Calculated properties

| crystal | symmetry | functional | result | measured |
|---|---|---|---|---|
| Y3CdN | Imma | r2SCAN meta-GGA | ρ_calc 5.85 g/cm³; decomposition energy (negative if stable) -57 meV/atom; energy of cohesion 4.66 eV atom⁻¹; N(E_F) 0.12 per eV per atom | - |
| SrMgH4 | Cmc21 | r2SCAN meta-GGA | ρ_calc 2.59 g/cm³; decomposition energy (negative if stable) -6 meV/atom; energy of cohesion 2.63 eV atom⁻¹ | - |
| PbCl2 | Fm-3m, cubic | r2SCAN+rVV10 | ρ_calc 5.48 g/cm³; decomposition energy (negative if stable) 34 meV/atom; energy of cohesion 3.34 eV atom⁻¹ | PbCl2 (Pnma): cohesive energy = 2.74 eV per atom (heats of formation); PbCl2 (cotunnite, Pnma): density = 5.8 g/cm³ (298 K) |
| Sn2Zn2SbAs3 | C2, monoclinic | r2SCAN+rVV10 | ρ_calc 5.62 g/cm³; decomposition energy (negative if stable) 14 meV/atom; energy of cohesion 2.98 eV atom⁻¹ | - |
| PuIn7 | Fm-3m | r2SCAN meta-GGA | ρ_calc 8.41 g/cm³; energy of cohesion 2.69 eV atom⁻¹; N(E_F) 0.55 per eV per atom | - |
| Au4Sr3Si4 | Immm, orthorhombic | r2SCAN meta-GGA | ρ_calc 7.89 g/cm³; decomposition energy (negative if stable) 21 meV/atom; energy of cohesion 4.06 eV atom⁻¹; N(E_F) 0.43 per eV per atom | - |
| Ga3Pt8La3 | C2/m, monoclinic | r2SCAN meta-GGA | ρ_calc 13.26 g/cm³; decomposition energy (negative if stable) -5 meV/atom; energy of cohesion 5.76 eV atom⁻¹; N(E_F) 0.32 per eV per atom | - |
| Cr3CN | Cmcm, orthorhombic | r2SCAN meta-GGA | ρ_calc 6.35 g/cm³; decomposition energy (negative if stable) 123 meV/atom; energy of cohesion 4.80 eV atom⁻¹; N(E_F) 0.49 per eV per atom | - |
| body-centered cubic K | - | r2SCAN meta-GGA | ρ_calc 0.85 g/cm³; energy of cohesion 0.85 eV atom⁻¹; N(E_F) 0.723 per eV per atom | density = 870 kg/m³ (bcc, 293 K), cohesive energy = 90 kJ/mol (sublimation energy) |
| GdZn2 | Imma | r2SCAN meta-GGA | ρ_calc 7.92 g/cm³; decomposition energy (negative if stable) -42 meV/atom; energy of cohesion 2.72 eV atom⁻¹; N(E_F) 0.72 per eV per atom | - |
| Be2MgTe3 | Cc, monoclinic | r2SCAN meta-GGA | ρ_calc 4.52 g/cm³; decomposition energy (negative if stable) 45 meV/atom; energy of cohesion 3.31 eV atom⁻¹ | - |
| SnPtSr | Pnma, orthorhombic | r2SCAN meta-GGA | ρ_calc 9.11 g/cm³; decomposition energy (negative if stable) -36 meV/atom; energy of cohesion 4.51 eV atom⁻¹; N(E_F) 0.39 per eV per atom | - |
| Ti4FeNi | F-43m | r2SCAN meta-GGA | ρ_calc 5.63 g/cm³; decomposition energy (negative if stable) 8 meV/atom; energy of cohesion 4.88 eV atom⁻¹; N(E_F) 0.55 per eV per atom | - |
| CuRu2Ni2LiSi2 | P-4m2, tetragonal | r2SCAN meta-GGA | ρ_calc 8.14 g/cm³; decomposition energy (negative if stable) 44 meV/atom; energy of cohesion 4.99 eV atom⁻¹; N(E_F) 0.39 per eV per atom | - |
| MoW2 | Fd-3m, cubic | r2SCAN meta-GGA | ρ_calc 15.42 g/cm³; decomposition energy (negative if stable) 473 meV/atom; energy of cohesion 6.72 eV atom⁻¹; N(E_F) 1.39 per eV per atom | - |
| Sn7Be16NbGe8As32 | P-4, tetragonal | r2SCAN meta-GGA | ρ_calc 5.01 g/cm³; decomposition energy (negative if stable) 42 meV/atom; energy of cohesion 3.55 eV atom⁻¹ | - |
| TaSr2Na3O6 | Fddd, orthorhombic | r2SCAN meta-GGA | ρ_calc 5.08 g/cm³; decomposition energy (negative if stable) 18 meV/atom; energy of cohesion 5.31 eV atom⁻¹ | - |
| Mo17CoN36 | R3m, rhombohedral | r2SCAN meta-GGA | ρ_calc 7.16 g/cm³; decomposition energy (negative if stable) 94 meV/atom; energy of cohesion 5.38 eV atom⁻¹; N(E_F) 0.10 per eV per atom | - |
| Zn2HgMg2Se5 | I-4m2, tetragonal | r2SCAN meta-GGA | ρ_calc 5.06 g/cm³; decomposition energy (negative if stable) 18 meV/atom; energy of cohesion 2.91 eV atom⁻¹ | - |
| ReCr4 | I4/m, tetragonal | r2SCAN meta-GGA | ρ_calc 10.17 g/cm³; decomposition energy (negative if stable) 70 meV/atom; energy of cohesion 4.18 eV atom⁻¹; N(E_F) 0.50 per eV per atom | - |
| Cu4Mg9Y11 | Cmmm, orthorhombic | r2SCAN meta-GGA | ρ_calc 3.99 g/cm³; decomposition energy (negative if stable) 6 meV/atom; energy of cohesion 3.34 eV atom⁻¹; N(E_F) 0.83 per eV per atom | - |
| Th5Pr3As8 | R-3m, rhombohedral | r2SCAN meta-GGA | ρ_calc 8.23 g/cm³; decomposition energy (negative if stable) 2 meV/atom; N(E_F) 0.39 per eV per atom | - |
| VLa3O6 | Cmc2_1, orthorhombic | r2SCAN+U | ρ_calc 5.85 g/cm³; decomposition energy (negative if stable) 64 meV/atom | - |
| PrY3In4(AsO4)8 | I-42m | B3LYP | ρ_calc 5.19 g/cm³; decomposition energy (negative if stable) 51 meV/atom | - |